Calculated properties

HSE06 + one-dimensional multiphonon theory predicts that interstitial N in alpha-quartz silica (total magnetization (μB): 1 for q = 0, 0 for q = -1) (remark: other routes probably dominate; depends on where the coupling is taken; such values missed their lab check badly, and real capture can be far faster) has a direct MPE hole capture cross section at 300 K (initial charge -1) of 1.3e-21 cm², a direct MPE hole capture cross section at 150 K (initial charge -1) of 7.5e-22 cm², a direct MPE hole capture cross section at 450 K (initial charge -1) of 3.7e-21 cm², a hole trapping coefficient at 300 K via direct multiphonon emission, trap charge state -1 prior to capture of 7.5e-15 cm³/s and an activation energy of the hole capture cross section near 300 K for charge state -1 of 0.05 eV.
DD-r2SCAN + one-dimensional multiphonon theory with HSE06 coupling gives N incorporated on the O sublattice in β-gallium oxide (O site with 3 Ga ligands, mean bond length 1.87 Å, net spin moment 1 μB when the charge is 0 and 0 μB when it is -1, metastable geometry at charge -1) (remark: other routes probably dominate; such values missed their lab check badly, and real capture can be far faster) a direct non-radiative multiphonon capture cross-section for electrons at 300 K, defect initially in charge state 0 of 1.8e-18 cm².
HISS + one-dimensional multiphonon theory with HSE06 coupling gives S incorporated on the Si sublattice in 4H-silicon carbide (k configuration on the Si sublattice, M(q = +2) = 0 μ_B, M(q = +1) = 1 μ_B) (remark: the same atoms are lower as another defect; such values missed their lab check badly, and real capture can be far faster) a direct MPE hole capture cross section at 300 K (initial charge +1) of 1.9e-20 cm².
HISS + one-dimensional multiphonon theory with HSE06 coupling gives interstitial B in monoclinic hafnium oxide (μ_tot(q = +3) = 0 μB, μ_tot(q = +2) = 1 μB, q = +2 in a metastable atomic configuration) (remark: one charge is never the lowest (negative U); from an extrapolated curve; near or past the s-wave limit, so it only shows fast capture; such values missed their lab check badly, and real capture can be far faster) a direct non-radiative multiphonon capture cross-section for electrons at 300 K, defect initially in charge state +3 of 1.4e-12 cm².